DFT results

VBr₂ (P3̄m1, trigonal) | LDA (remark: not the ground state) | maximum site-projected spin moment: 2.617 Bohr magnetons
Hf2FePtSb2 (I-42d), (110) surface, 6.6 Å film | LDA+U | maximum site-projected spin moment: 2.165 Bohr magnetons
ThCrS₃ (Pnma, orthorhombic), (001) surface, d_slab = 5.8 Å | r2SCAN (remark: not the ground state) | maximum site-projected spin moment: 3.420 Bohr magnetons
Fe2HfF8 (I-42m), (110) surface, 7.0 Å film | SOGGA | maximum site-projected spin moment: 3.675 Bohr magnetons
SiO₂ (P6₃22, hexagonal), rhenium at the silicon position, doped with 25% rhenium | PBEsol (remark: doubtful: differences from other cells or methods may come from unequal k-meshes, smearings or other settings) | maximum site-projected spin moment: 0.479 Bohr magnetons
Eu3GaO6 (Cmc21) | BEEF-vdW | maximum site-projected spin moment: 6.070 Bohr magnetons
RbNiC2N2Br (I4/mmm) | LDA | maximum site-projected spin moment: 1.395 Bohr magnetons
inverse trirutile WV₂O₆, (100) surface, d_slab = 9.3 Å | HSE12s (remark: doubtful: the run may have ended in a false, metastable or unconverged electronic or spin state) | maximum site-projected spin moment: 1.623 Bohr magnetons
Fe₂PVO₇, film, in (010) orientation,, ~8 Å thick ({11-20} of the parent hexagonal lattice) | HISS | maximum site-projected spin moment: 3.515 Bohr magnetons
Cs₂MgMnCl₆ (I4/mmm, tetragonal) | r2SCAN+rVV10 | maximum site-projected spin moment: 4.572 Bohr magnetons
PuCl₃ (P6₃/m, hexagonal) | PBEsol+U+SOC | maximum site-projected spin moment: 4.693 Bohr magnetons | largest single-atom μ_orb (magnitude): 3.649 Bohr magnetons
MgLa₂CoO₆ (R3̄, rhombohedral) | PBEsol+SOC | maximum site-projected spin moment: 0.745 Bohr magnetons | largest single-atom μ_orb (magnitude): 0.083 Bohr magnetons
Na₃LiWO₅ (P1̄, triclinic), neutral antisite tungsten on the sodium sublattice (site 2 of 3), cell size N_atoms = 40 | DD-PBE0 (remark: doubtful: differences from other cells or methods may come from unequal k-meshes, smearings or other settings) | maximum site-projected spin moment: 1.279 Bohr magnetons
KGdTe₂ (R3̄m, rhombohedral) | HSE12 | maximum site-projected spin moment: 7.071 Bohr magnetons
CsSrBi (P4/nmm, tetragonal), indium at the strontium position, 1 out of 8 | RS-DDH | maximum site-projected spin moment: 0.069 Bohr magnetons
beta-Co₂As₂O₇ (C2/m, monoclinic) | r2SCAN | maximum site-projected spin moment: 2.676 Bohr magnetons
La₂WO₆ (P2₁/c, monoclinic), chlorine at the oxygen position (site 2 of 3), doped with 4.17% chlorine | PBEsol (remark: doubtful: differences from other cells or methods may come from unequal k-meshes, smearings or other settings) | maximum site-projected spin moment: 0.216 Bohr magnetons
RuNi₈ (I4/mmm, tetragonal), (101) surface, d_slab = 12.7 Å | HSE06 | maximum site-projected spin moment: 1.821 Bohr magnetons
VNbO₄ (I4₁/a, tetragonal), (001) surface, d_slab = 7.6 Å | r2SCAN | maximum site-projected spin moment: 1.577 Bohr magnetons
KO₂Cl (Cmcm, orthorhombic), tellurium at the chlorine position, 1 out of 8 | HSE06 (remark: doubtful: the result may have an error that comes from the set-up or the analysis) | maximum site-projected spin moment: 0.158 Bohr magnetons
Rb₄IrO₄ (C2/m, monoclinic), (010) surface, d_slab = 9.7 Å | LDA | maximum site-projected spin moment: 1.421 Bohr magnetons
RbK₂Mn₂F₇ (I4/mmm, tetragonal) | SCAN+rVV10 (remark: not the ground state) | maximum site-projected spin moment: 4.610 Bohr magnetons
Cr₂S₃Se (P3m1, trigonal), neutral selenium vacancy, cell size N_atoms = 24 | r2SCAN+rVV10 (remark: doubtful) | maximum site-projected spin moment: 2.078 Bohr magnetons
SrV₂O₅ (P2₁/m, monoclinic) | vdW-DF | maximum site-projected spin moment: 0.924 Bohr magnetons